Computed values

Q: What does LAK on r2SCAN geometries give for a Ga atom (neighbours O at 1.82, 1.86 and 1.88 Å; nearest metal In at 2.97 Å; 3.99 Å from the defect) with the most spin in its sphere at an O vacancy (charge +1; the missing O was bonded to 1 Ga and 2 Zn; nearest metals Ga at 1.8 Å, Zn at 1.9 Å, Zn at 2.2 Å, Zn at 3.2 Å and Zn at 3.5 Å) in reduced-density amorphous InGaZnO₄ (ρ = 5.53 g cm⁻³) (remark: not checked against measurements; a learned potential made the glass; the isotropic part lacks core polarization; this form is never the stable one in HSE06)?
A: The ⁶⁹Ga Fermi-contact hyperfine constant is 1692 MHz, the ⁶⁹Ga principal HFCC (smallest in magnitude) is 1626 MHz, the intermediate-magnitude principal component of the gallium-69 hyperfine interaction is 1630 MHz and the largest-magnitude principal value of the ⁶⁹Ga hyperfine tensor is 1820 MHz.